Calculated properties

According to r2SCAN, the NbMoN (001) surface [#129] has a vacuum work function of 2.71 eV. At the r2SCAN level, the V2WOs (211) surface [#225] shows a vacuum work function of 4.18 eV. At the r2SCAN level, the LaMg2Ni (100) surface [#63] (spin polarization neglected) shows a vacuum work function of 3.15 eV. At the r2SCAN level, the (100) surface of PaP [Fm-3m] shows a vacuum work function of 3.04 eV. At the r2SCAN level, the Ni2AuAl (110) surface [#123] (spin polarization neglected) shows a vacuum work function of 4.30 eV. At the r2SCAN level, the (10-14) surface of CaTiAs2 [R-3m] shows a vacuum work function of 4.14 eV. At the r2SCAN level, the SrNiAl2 (010) surface [#63] (spin polarization neglected) shows a vacuum work function of 2.25 eV. At the r2SCAN level, the CsBaFe4As4 (010) surface [#65] shows a vacuum work function of 1.99 eV. According to r2SCAN, the (221) surface of Co3Pt5 [Cmmm] has a vacuum work function of 5.18 eV. According to r2SCAN, the V6GeSi (201) surface [#200] has a vacuum work function of 4.35 eV. At the r2SCAN+rVV10 level, the CdC6H6O6N2·5H2O (001) surface [#15] shows a vacuum work function of 5.11 eV. At the r2SCAN level, the (113) surface of Pd7Au5 [P-4m2] shows a vacuum work function of 5.31 eV. At the r2SCAN level, the YCo2Si2 (103) surface [#139] (spin polarization neglected) shows a vacuum work function of 4.12 eV. According to r2SCAN, the TmFe2Al (0001) surface [#194] has a vacuum work function of 3.23 eV. At the r2SCAN level, the SrPtIn (112) surface [#62] shows a vacuum work function of 3.25 eV. According to r2SCAN+rVV10, the Sc4TlS2 (130) surface [#63] has a vacuum work function of 3.49 eV. According to r2SCAN, the TbSnGe (111) surface [#63] has a vacuum work function of 3.88 eV. According to r2SCAN, the ErIrP (210) surface [#62] has a vacuum work function of 3.79 eV. According to PBEsol, the Pd6B (110) surface [#15] has a vacuum work function of 4.68 eV. According to r2SCAN, the Y4SeS2 (0001) surface [#166] has a vacuum work function of 3.48 eV. According to r2SCAN, the LaRh3Ga2 (21-30) surface [#191] has a vacuum work function of 3.47 eV. According to r2SCAN, the (201) surface of Sc2Ir5GeB2 [P4/mbm] has a vacuum work function of 4.49 eV. According to r2SCAN, the LuAg2Cd (331) surface [#225] has a vacuum work function of 3.90 eV. At the r2SCAN level, the Zr5Al3 (101) surface [#140] shows a vacuum work function of 3.73 eV. Experiment gives Zr5Al3 (phase not stated) a work function of 3 eV (1550 K, approximate). At the r2SCAN level, the LaPt2Zn9 (210) surface [#141] shows a vacuum work function of 3.99 eV. At the r2SCAN level, the La3Rh4P4 (105) surface [#71] shows a vacuum work function of 3.61 eV. According to r2SCAN, the LiMgPdSn (210) surface [#216] has a vacuum work function of 3.46 eV. At the r2SCAN level, the Y2Ge (10-10) surface [#189] shows a vacuum work function of 3.03 eV. According to r2SCAN, the (130) surface of SrMg5Al2 [Immm] has a vacuum work function of 3.64 eV. According to r2SCAN, the (11-2) surface of Fe3Ir2 [C2/m] has a vacuum work function of 5.08 eV. At the r2SCAN level, the Nd2Rh4In3 (100) surface [#64] shows a vacuum work function of 3.56 eV. According to PBEsol, the YZrRu2 (103) surface [#123] has a vacuum work function of 3.54 eV.